Computed values

Calculations on Ta3MoSi2(110) surface [#42] (6.5 Å thick layer) with HSE12s+SOC yield a calculated band gap of 0.00 eV.

Calculations on a slab model of the (010) surface of ordered Sr0.5Ca0.5Ga (roughly 8 angstroms thick, using the ordered phase's crystallographic axes, outermost calcium atoms replaced by barium) with HSE06 yield a calculated band gap of 0.00 eV.

With HISS, we obtain for the (11-20) surface of RuNi [P3m1] (6.6 Å film) a calculated band gap of 0.00 eV.

Calculations on IrAsTe(001) surface [#14] (12.4 Å thick layer) with PBEsol yield a calculated band gap of 0.16 eV.